Computed values

| crystal | case | functional | remark | energy of reactive adsorption from the gas phase, negative for exothermic adsorption [eV] |
|---|---|---|---|---|
| O2 adsorbed on 4H-SiC(0001), with one H on each top Si atom | coverage 1.02 per nm², reacted: split into 2 × OH (with H from the surface, on Si), 1 O-O bond opened | HSE06-D3//r2SCAN+rVV10 | not checked against measurements; other products may be lower | -7.00 |
| GaN(10-10) surface bearing one NH<sub>2</sub> per topmost Ga and one H per topmost N plus adsorbed atomic oxygen | coverage 1.01 per nm², reacted: NOH2 (with NH2 from the surface, on Ga) | r2SCAN+rVV10 | not checked against measurements; other products may be lower | -3.29 |
| HCl on the bare iridium (111) surface | coverage 0.98 per nm², reacted: split into Cl (on Ir) and H (on Ir), 1 Cl-H bond opened | r2SCAN+rVV10 | this method missed its lab check; other products may be lower | -1.51 |
| SiMe2(NMe2)2 adsorbed on bare α-Al2O3(0001) | coverage 0.73 per nm², reacted: split into SiC4H12N (on Al and O) and C2H6N (on Al), 1 Si-N bond opened | rev-vdW-DF2//r2SCAN+rVV10 | not checked against measurements; other products may be lower | -2.40 |
| SiH<sub>4</sub> on bare beta-Si<sub>3</sub>N<sub>4</sub>(0001) | coverage 0.67 per nm², reacted: split into SiH3 (on N and Si) and H (on Si), 1 Si-H bond opened | HSE06-D3//r2SCAN+rVV10 | not checked against measurements; the surface is metastable, as it has a lower form; other products may be lower | -4.12 |
| Si<sub>2</sub>Cl<sub>6</sub> on the bare ruthenium (0001) surface | coverage 0.99 per nm², reacted: split into SiCl (on Ru), 3 × Cl (on Ru) and SiCl2 (on Ru), 1 Si-Si and 3 Si-Cl bonds opened | vdW-DF2 | the same calculation in r2SCAN+rVV10 missed its lab check; other products may be lower | -4.42 |
| HBr adsorbed on bare rutile TiO2(110) | coverage 0.87 per nm², reacted: split into Br (on Ti) and H (on O), 1 Br-H bond opened | HSE06-D3//r2SCAN+rVV10 | not checked against measurements; depends on the slab's thickness | -1.72 |
| GaMe3 adsorbed on dried amorphous SiO2, with strained, exposed Si and 1.4 free OH per nm² | coverage 0.69 per nm², reacted: split into GaC2H6 (on O) and CH3 (on Si), 1 Ga-C bond opened | ωB97M-V//r2SCAN+rVV10 | the same calculation in r2SCAN+rVV10 missed its lab check; one small patch, and a learned potential made the glass; the surface is metastable, as it has a lower form; other products may be lower | -3.12 |
| W(CO)<sub>6</sub>/Ge(100) adsorption system, bare p(2×2) substrate with buckled dimers | coverage 0.78 per nm², reacted: split into WC5O5 (on Ge) and CO (on Ge), 1 W-C bond opened | RPBE-D3//r2SCAN+rVV10 | the same calculation in r2SCAN+rVV10 missed its lab check; other products may be lower | -0.74 |
| NF3 adsorbed on bare Pt(111) | coverage 0.94 per nm², reacted: split into NF (on Pt) and 2 × F (on Pt), 2 F-N bonds opened | r2SCAN+rVV10 | this method missed its lab check; other products may be lower | -1.80 |
| N<sub>2</sub>H<sub>4</sub>/Si(100) adsorption system, bare p(2×2) substrate with buckled dimers | coverage 0.85 per nm², reacted: split into 2 × NH2 (on Si), 1 N-N bond opened | r2SCAN+rVV10 | this method missed its lab check; other products may be lower | -4.66 |
| TiCl<sub>4</sub> on the bare molybdenum (110) surface | coverage 0.89 per nm², reacted: split into TiCl2 (on Mo) and 2 × Cl (on Mo), 2 Ti-Cl bonds opened | rev-vdW-DF2 | the same calculation in r2SCAN+rVV10 missed its lab check; other products may be lower | -3.78 |
| AlMe2Cl adsorbed on bare CoSi2(111), ending in a Si-Co-Si trilayer | coverage 0.91 per nm², reacted: split into AlCH3Cl (on Co and Si) and CH3 (on Si), 1 Al-C bond opened | vdW-DF2 | not checked against measurements; counts from the monomer, though the vapour can be largely dimers; other products may be lower | -1.22 |
| octafluorocyclobutane adsorbed on bare cubic TaN(100), distorted | coverage 0.65 per nm², reacted: split into C4F6 (on Ta) and 2 × F (on Ta), 2 C-F bonds opened | r2SCAN+rVV10 | this method missed its lab check; the thin slab distorts; the surface is metastable, as it has a lower form | -5.33 |
| Si<sub>2</sub>H<sub>6</sub> adsorbed on the clean RuAl(110) surface | coverage 1.00 per nm², reacted: split into 2 × SiH (on Ru) and 4 × H (on Ru), 4 Si-H and 1 Si-Si bonds opened | r2SCAN+rVV10 | this method missed its lab check | -7.01 |
| ZnEt2 adsorbed on Si0.5Ge0.5(100)-(2×1), with one H on each dimer atom | coverage 0.82 per nm², reacted: split into ZnC2H5 (on Ge) and C2H5 (on Si), 1 Zn-C bond opened | HSE06-D3//r2SCAN+rVV10 | not checked against measurements; one random arrangement of the alloy; other products may be lower | -1.14 |